Within r²SCAN, wolframite-type iron(II) molybdate (110) (10.7 Å film) (remark: doubtful: it includes the strain energy of another functional's geometry) is found to have a specific surface energy of 1.62 J m-2.

Within LDA, the (010) surface of Cu5Sb (C2/m) (3.7 Å film) is found to have a specific surface energy of 1.66 J m-2.

AuInSn2 (11-20) (R3m, No. 160) (6.5 Å film) was studied in rMS-RPBEl (remark: doubtful: it includes the strain energy of another functional's geometry), where its specific surface energy equals 0.34 J m-2.

Within BEEF-vdW, NaGeP (10-10) (P63mc, No. 186) (12.5 Å film) (remark: doubtful: it includes the strain energy of another functional's geometry) is found to have a specific surface energy of 0.84 J m-2.

Ba2PN3 (001) (P-1, No. 2) (12.5 Å film) was studied in HISS+SOC (remark: doubtful: it includes the strain energy of another functional's geometry), where its specific surface energy equals 0.88 J m-2.

Co3Zn (10-10) (R-3m, No. 166) (5.8 Å film) was studied in HSE06 (remark: doubtful: it includes the strain energy of another functional's geometry), where its specific surface energy equals 1.72 J m-2.

Rh2MoO6 (001) (P42/mnm, No. 136) (13.5 Å film) was studied in HSE06 (remark: doubtful: it includes the strain energy of another functional's geometry), where its specific surface energy equals 1.55 J m-2.

LuBiO3 (100) (Pnma, No. 62) (12.2 Å film) was studied in r2SCAN+D3(BJ), where its specific surface energy equals 1.17 J m-2.

Within r2SCAN+SOC, Mg4La2PtCu (010) (Amm2, No. 38) (10.8 Å film) is found to have a specific surface energy of 1.03 J m-2.

In5NP2Sb2 (11-20) (R3m, No. 160) (6.3 Å film) was studied in r2SCAN+SOC (remark: doubtful: it includes the strain energy of another functional's geometry), where its specific surface energy equals 0.43 J m-2.

SrMgZn2Ge2 (11-20) (P-3m1, No. 164) (10.7 Å film) was studied in PET-OMat-S (machine-learned potential), where its specific surface energy equals 0.54 J m-2.

A (11-20)-oriented surface of ZnGeN2 (zinc germanium nitride) (R3m, No. 160) (9.6 Å film) was studied in r²SCAN, where its specific surface energy equals 1.31 J m-2.